Within r²SCAN+rVV10, cubic TiTaOs$_{2}$ (111) in Fm$\bar{3}$m is found to have a surface energy of 3.20 J/m2.